Calculated properties

When CsLuS4Si (No. 4) is calculated with HSEsol, the E_f is -1.59 eV atom⁻¹.